First-principles data

Formula, Symmetry, System, Method, Remark, ω_max(Γ) [cm^-1]
Cu2HgPbS4, "I-42m, no. 121", -, PET-MAD-S 1.6 (machine-learned potential), without LO-TO splitting, 297
Pb2MgZnS4, "Pm, no. 6", -, DFT (PBEsol), without LO-TO splitting, 362
RbPdF6, R-3m, -, SevenNet-l3i5 (machine-learned potential), without LO-TO splitting, 590
Zr3Ru, "Pm-3n, no. 223", -, PET-MAD-S 1.6 (machine-learned potential), without LO-TO splitting, 226
AuNdO2, "R-3m, no. 166", -, SevenNet-0 (machine-learned potential), without LO-TO splitting, 412
YSeO3F, "P-1, no. 2", -, SevenNet-l3i5+D3(BJ) (machine-learned potential), without LO-TO splitting, 827
GaSc4N5, "R-3m, no. 166", -, PET-OMat-S (machine-learned potential), without LO-TO splitting, 652
Pt3PdCo4, "P4mm, no. 99", -, EAM (force field), without LO-TO splitting, 272
Zr4SnC2Sb, P-6m2, -, PET-OMat-S (machine-learned potential), without LO-TO splitting, 542
In2Ga2AsSb3, "P4mm, no. 99", -, PET-OMAD-S (machine-learned potential), without LO-TO splitting, 182
Ag5Se2Cl, "C2/m, no. 12", -, PET-OMat-S (machine-learned potential), without LO-TO splitting, 202
La5CSe4, "I4, no. 79", -, DFT (PBEsol), without LO-TO splitting, 287
K2BaSiSe4, "I-42m, no. 121", -, DFT (PBEsol), without LO-TO splitting, 398
Cd2Cu5S7, R3m, -, PET-OMat-S (machine-learned potential), without LO-TO splitting, 324
NbPt3, I4/mmm, -, MACE-MPA-0 (machine-learned potential), without LO-TO splitting, 147
TiRhAgAl, "I-4m2, no. 119", -, vdW-DF-cx, without LO-TO splitting, 324
Sc5PdSi4, "P4/mmm, no. 123", -, r2SCAN meta-GGA, doubtful: the cell's symmetry or starting geometry may have kept it from a lower structure; without LO-TO splitting, 276
Cs2MgI4, "P21/m, no. 11", -, r2SCAN meta-GGA, without LO-TO splitting, 278
Ge2N2O, "Cmc21, no. 36", uniaxial strain ∥ [010]: +1%, DFT (PBEsol), without LO-TO splitting, 882
Bi4As3Se, Pm, -, r2SCAN meta-GGA, without LO-TO splitting, 175
TiCo2Si6, P-3m1, -, PET-OMat-S (machine-learned potential), without LO-TO splitting, 396
Ca2MgAu2, "Immm, no. 71", -, PET-OMat-S (machine-learned potential), without LO-TO splitting, 242
ZnHgSSe, "P3m1, no. 156", -1.5% (10-10) biaxial strain, r2SCAN meta-GGA, without LO-TO splitting, 307
Fe3GaTl2, "P4/mmm, no. 123", -, MACE-MPA-0 (machine-learned potential), without LO-TO splitting, 202